Simulation summary

| Formula | Space group | Case | Method | Remark | Theoretical band gap [eV] | measured |
|---|---|---|---|---|---|---|
| half-Heusler GaLiSi (110) | - | 4.1 Å slab | HSE | - | 0.36 | - |
| ZnSnCdO3 | P21/m, monoclinic | - | HISS | - | 2.19 | - |
| Heusler SnNi2Ti (110) | - | 8.5 Å slab | HSE | - | 0.00 | bulk SnNi2Ti (Heusler, Fm-3m): band gap = 0 eV (a metal, no gap) |
| RbK2Cs3S6 | Imm2, orthorhombic | - | r²SCAN | - | 2.11 | - |
| Al2TiSr2BaO9 | P-3m1, trigonal | - | MS2 | - | 0.00 | - |
| MnSbS2Cl | Pnma | (010) surface, 3.8 Å film | sX-LDA | not the ground state | 2.78 | - |
| SrMgGe | Pnma | (100) surface, 3.9 Å film | HSE | - | 0.00 | - |
| KCs4H5 | R-3m, rhombohedral | - | GGA-PBEsol | - | 2.11 | - |